{"compound": "elementary step CCCHCHCHCC* + O* → CCCHCCHCC* + OH* on Ru(10-15)", "method": "harmonic transition-state theory on RPBE//rev-vdW-DF2", "log10 of the forward rate constant in s⁻¹ (200 °C, per site at unit coverages)": -7.1, "log10 of the forward rate constant in s⁻¹ (300 °C, per site at unit coverages)": -3.5, "log10 of the forward rate constant in s⁻¹ (400 °C, per site at unit coverages)": -0.9, "log10 of the backward rate constant in s⁻¹ (300 °C, per site at unit coverages)": 1.1}
{"compound": "cyclo[C(CH2CH3)(SiI3)CHCHCHCH](ads) → cyclo[C(CH2CH3)(SiI2)CHCHCHCH](ads) + I(ads) on the mixed Ru/Si-terminated (110) surface of CsCl-structured RuSi", "method": "harmonic transition-state theory on r2SCAN+rVV10//rev-vdW-DF2", "remark": "the same calculation in rev-vdW-DF2 missed its lab check on barriers", "log10 of the forward rate constant in s⁻¹ (200 °C)": 7.6, "log10 of the forward rate constant in s⁻¹ (300 °C)": 8.5, "log10 of the forward rate constant in s⁻¹ (400 °C)": 9.1, "log10 of the backward rate constant in s⁻¹ (300 °C, per site at unit coverages)": -10.7, "log10 of the reaction probability per collision from the gas (300 °C)": 0.0}
{"compound": "surface reaction AlH3Cl_ads → AlH3_ads + Cl_ads on single-crystal Cu(111)", "method": "harmonic transition-state theory on RPBE//rev-vdW-DF2", "log10 of the forward rate constant in s⁻¹ (200 °C)": 4.3, "log10 of the forward rate constant in s⁻¹ (300 °C)": 5.8, "log10 of the forward rate constant in s⁻¹ (400 °C)": 6.9, "log10 of the backward rate constant in s⁻¹ (300 °C, per site at unit coverages)": 11.8}
{"compound": "surface reaction NH2NH_ads → NH2N_ads + H_ads on single-crystal Rh(211)", "method": "harmonic transition-state theory on r2SCAN+rVV10//rev-vdW-DF2", "remark": "the same calculation in rev-vdW-DF2 missed its lab check on barriers; the slab's lower magnetic state isn't used", "log10 of the forward rate constant in s⁻¹ (200 °C)": 4.1, "log10 of the forward rate constant in s⁻¹ (300 °C)": 6.0, "log10 of the forward rate constant in s⁻¹ (400 °C)": 7.4, "log10 of the backward rate constant in s⁻¹ (300 °C, per site at unit coverages)": 3.4}